DFT results

At the HSEsol level, Lu3SbO7 in Cmcm shows a mean atomic volume of 12.4 Å^3/atom.

At the r²SCAN+rVV10 level, the MgInBr₃ (102) surface in Pnma shows an E_surf of 0.22 J/m².

According to r2SCAN, Y5Ir3 in P4/ncc has a bulk elastic modulus of 89 GPa.

At the r²SCAN+U level, KTh2V3O12 in C2/c shows a bulk elastic modulus of 74 GPa.

According to HSE06, Ag₇CoCr₈Zr₈S₃₂ in Fmm2 has a computed energy band gap of 0.67 eV.

According to r2SCAN, the ScZr₂N₃ (103) surface in Immm has a r2SCAN E_ads(H₂, molecular) of -0.11 eV.

According to r²SCAN+rVV10, ordered Cr₂Ta₁.₈₇₅Nb₀.₁₂₅O₁₁ in R3m has a mean atomic volume of 14.0 Å^3/atom.

At the r2SCAN level, CuNi₂O₄ in P1̄ shows a first-stage gravimetric O₂ release capacity of 2.3 %.

According to r²SCAN+rVV10, the (001) surface plane of disodium cyanamide (Na₂CN₂) in C2/m has an E_surf of 0.49 J/m².

At the r2SCAN level, Bi₂SbSe₃ in P3̄m1 shows a ΔE for the lowest-energy site swap of two unlike atoms of 0.39 eV.

According to HSE06, SrFe2(P2O7)2 in P-1 has a computed direct band gap of 4.05 eV, a mass per unit volume of 3.48 g/cm3 and an E_hull (compound itself excluded from the hull) of -6 meV per atom.

At the BEEF-vdW level, HfPd₆Sn in P4/mmm shows a net magnetization of 0.00 μB/atom.

According to r²SCAN+U, Sr₈Y₃Cu₈CrNb₄O₃₂ in Cm (remark: the magnetic order is undecided) has a net magnetization of 0.05 μB/atom.

At the PET-MAD, on structures that it relaxed and DFT didn't level, the (201) surface of Er2MgCu2 in P4/mbm (remark: on (201), O next to Er and Mg, H to Cu and Er) shows a MLIP energy of adjacent coadsorbed H₂O fragments (MLIP-relaxed structures) of -2.98 eV.

According to r2SCAN, NiGaAlO₄ in Imma has a net magnetization of 0.00 μB/atom.

At the r²SCAN+rVV10 level, NiPtF6 in R-3 shows a bulk elastic modulus of 60 GPa.